Calculated properties

Formula  Functional  Magnetization [T]  Unsigned degree of spin polarisation at E<sub>F</sub> [%]  Energy advantage of parallel spin alignment over the best alternative arrangement [meV per magnetic atom]
orthorhombic Co<sub>2</sub>Si  r²SCAN  0.57  29  16